Calculated properties

Fe(110) on top of CaZrO3(001), fit 2
functional: r2SCAN+rVV10
shortest nearest-neighbour distance across the interface: 2.03 Å
interface dipole barrier: 2.45 eV

Ba1 S3 Si1 (space group P21/c, monoclinic)
functional: r2SCAN+rVV10
ΔHf: -1.6 eV atom⁻¹

Pm-3m YPd3(110) on R-3m Ba3Nb2O8(01-12), fit 2
functional: r2SCAN+rVV10
shortest nearest-neighbour distance across the interface: 2.18 Å
interface dipole barrier: 1.09 eV

N4 Y1 Zr4 (space group C2/m, monoclinic)
functional: DFT (r2SCAN)
computed band gap Eg: 0.0 eV

monolayer ZrSe2 on Pt(111)
functional: r2SCAN+rVV10
remark: the sheet didn't stay whole
work of adhesion W_adh for rigid separation: 1.37 J/m^2
equilibrium interlayer distance deq: 2.42 Å
WF of the contact: 5.83 eV
vacuum level with the sheet relative to that without it: -0.710 eV

NbAs(103) on top of rhombohedral LaAlO3(11-20)
functional: r2SCAN+rVV10
remark: this method failed a lab check: work of separation
work of separation per unit area: 0.871 J/m^2

HfRu(100) on top of Cu(100), fit 3
functional: r2SCAN+rVV10
work of separation per unit area: 3.62 J/m^2
shortest nearest-neighbour distance across the interface: 2.55 Å
contact potential difference V_CPD: -0.223 eV

Zr3C2Sb (space group P63/mmc)
functional: r2SCAN+rVV10
Wad on Ru(0001) (r²SCAN+rVV10): 4.91 J/m^2

F-43m ScPtSb(110) on Fd-3m Si(100), fit 3
functional: r2SCAN+rVV10
work of separation per unit area: 2.20 J/m^2
shortest nearest-neighbour distance across the interface: 2.35 Å
interface dipole barrier: -0.640 eV

β-Ga1.5Al0.5O3/β-Ga1.25Al0.75O3, pseudomorphic on β-Ga1.25Al0.75O3(001)
functional: a dielectric-dependent hybrid with spin–orbit coupling
remark: this method failed a lab check: barrier for holes
band offset VBM(first layer) − VBM(second layer): 0.0894 eV

SrWO4(001)/LiBr(100) heterojunction
functional: r2SCAN+rVV10 with HSE06 band edges
band offset VBM(film) − VBM(substrate): -1.51 eV
band offset CBM(film) − CBM(substrate): -1.69 eV

LaSc0.75Al0.25O3/SrGe0.5Hf0.5O3, pseudomorphic on SrTiO3(001)
functional: a dielectric-dependent hybrid with spin–orbit coupling
remark: this method failed a lab check: barrier for electrons
band offset CBM(second layer) − CBM(first layer): 0.388 eV